crystal & symmetry & case & method & remark & result \\
\hline
amorphous InGaZnO4 & - & In atom (bonded to 6 O at 2.09 to 2.60 Å), defect-free, quenched sample 2 & HSE06 on r2SCAN geometries & such values missed their lab check, which had only other elements; a learned potential made the glass & ¹¹⁵In quadrupole coupling C_Q (eQV_zz/h) 133 MHz \\
diamond (C) & - & substitutional magnesium atom (Mg_C), in its lowest form at each charge & DD-r2SCAN & - & relaxation volume in charge state 0 10.6 Å³; min. slope of formation energy vs. (001) biaxial tensile strain across orientational variants of the defect, charge 0 -595 meV/%; largest (most positive or least negative) strain derivative of the formation energy among defect orientations, (001) biaxial tension, q = 0 -536 meV/%; strain derivative of the defect formation energy for uniaxial stress along [110] (tensile strain positive), charge state 0, minimum over defect orientations -324 meV/%; rate of change of the formation energy with uniaxial-stress tensile strain along [110], q = 0, highest value over orientations -265 meV/% \\
the reaction Zr(N(CH3)2)* → Zr(CH3NCH2)* + H* on Si-terminated ZrSi2(021) (axes c < a < b) & - & - & harmonic transition-state theory on optB88-vdW//rev-vdW-DF2 & the same calculation in rev-vdW-DF2 missed its lab check on barriers; the barrier may be too low, as DFT didn't follow the whole path & log10 of the forward rate constant in s⁻¹ at 200 °C 3.2; log10 of the forward rate constant in s⁻¹ at 300 °C 4.7; log10 of the forward rate constant in s⁻¹ at 400 °C 5.9; 300 °C reverse rate constant per site at unit coverages, log10(k/s⁻¹) 7.3 \\
Cl_O in amorphous In-Ga-Zn-O (In:Ga:Zn = 5:1:6) & - & at an O site originally bonded to Ga at 1.82 Å, In at 2.13 Å, In at 2.19 Å & HSE06 (relaxed in HSE06) & a learned potential made the glass; not checked against measurements; one site in one model & reaction energy for filling the oxygen vacancy with ½Cl2 (charge state 0 → +1, Fermi level at the CBM, negative if favorable) -2.00 eV; reaction energy for filling the oxygen vacancy with ½Cl2 (charge state +2 → +1, Fermi level at the CBM, negative if favorable) -1.14 eV \\
reaction (Cp)* → CHCHCHCHCH* on N/Ti-terminated TiN(100) & - & - & harmonic transition-state theory on optB88-vdW//rev-vdW-DF2 & the same calculation in rev-vdW-DF2 missed its lab check on barriers & log10 of the forward rate constant in s⁻¹ at 200 °C -12.5; log10 of the forward rate constant in s⁻¹ at 300 °C -8.2; log10 of the forward rate constant in s⁻¹ at 400 °C -5.1; decadic logarithm of the backward rate coefficient in s⁻¹ at 300 °C 9.9 \\
gas-phase dissociative electron attachment e⁻ + Ge(vinyl)2 → Ge(vinyl) + C2H3⁻ & - & - & PBE0-D3(BJ)//ωB97X-D3(BJ) & not checked against measurements & thermodynamic threshold (T = 0 K) 2.63 eV \\
3C-SiC & F-43m & gold substitutional on silicon (Au_Si), neutral, 3 unpaired electrons, 1e20 defects/cm³ & PBEsol (partly with r2SCAN force constants) + T-matrix and Boltzmann transport & the same calculation in r2SCAN missed its lab check; leaves out scattering by the defect's spin or reorientation; from a small supercell, whose images affect the defect strongly & κL (300 K, defect mass perturbation only) 162 W/(m·K); lattice thermal conductivity κL at 300 K including only the force-constant perturbation of the defect 292 W/(m·K) \\
tricarbonyl(1,3-cyclohexadiene)ruthenium adsorbed on amorphous Si3N4 with 4.3 NH2 and 4.3 NH per nm² & - & coverage 0.86 per nm², intact & ωB97M-V//r2SCAN+rVV10 & not checked against measurements; one small patch, and a learned potential made the glass; the surface is metastable, as it has a lower form & ΔE_ads (negative means binding) -0.86 eV \\
reaction Rh(acac)(CO)* → Rh(acac)* + CO* on Si-terminated MnP-type RhSi(011) (axes b < a < c) & - & acac: acetylacetonate & harmonic transition-state theory on RPBE//rev-vdW-DF2 & - & log10 of the forward rate constant in s⁻¹ at 200 °C 3.3; log10 of the forward rate constant in s⁻¹ at 300 °C 4.9; log10 of the forward rate constant in s⁻¹ at 400 °C 6.0; 300 °C reverse rate constant per site at unit coverages, log10(k/s⁻¹) 9.5 \\
bare α-Al2O3(0001) & - & ordered monolayer of the carboxylic acid C7H6O2 (R-COOH → RCOO* + H*, R = phenyl, H* on a surface anion), 3.41 molecules per nm², 2 per cell & BEEF-vdW on rev-vdW-DF2 geometries & not checked against measurements & energy change per molecule on reaction of the gas with the uncoated surface (negative if energy is released) -2.49 eV \\
Cu2O(100) with 5.6 bridging OH/nm² (model of native copper oxide) & - & reaction O-H* + Ru(tmm)(CO)3 → O-Ru(CO)3(tmm·H)* (Ru(tmm)(CO)3 = tricarbonyl(trimethylenemethane)ruthenium) at a full inhibitor layer of 3-hexyne (bound by hexyne + H* → C6H11*; 2.8 per nm²), 1.43 nm² cell, gas at 10 Pa & transition-state theory on r2SCAN+rVV10 & not checked against measurements; with estimated vibrations & log10 of the frequency factor for reaction of the adsorbed molecule in s⁻¹ at 250 °C 12.9; log k (base 10, k in s⁻¹) for the surface reaction from the adsorbed state at 250 °C -12.3 \\
the reaction MoF6* + SiH3* → MoF5* + SiH3F* on Mo(110) & - & - & rev-vdW-DF2 & this method puts whole depositions too far uphill; an adsorbed state has a lower form, perhaps behind a barrier & energy of reaction with all species adsorbed separately -2.07 eV \\